Calculated properties

Task: estimate the r2SCAN result for Ca4CdO5 (I4/m).
Answer: volume 14 Å³ per atom

Task: estimate the r2SCAN result for MgTiNb7Ge4C6 (Pm, No. 6).
Answer: shear modulus 65 GPa and Young's modulus 168 GPa

Q: What does r2SCAN give for the (0001) surface of Ni2GaSn2 (P-3m1) (no spin)?
A: The work function is 4.6 eV.

Task: estimate the r2SCAN+U result for trivanadium heptoxide (Pbca, No. 61).
Answer: volume 15 Å³ per atom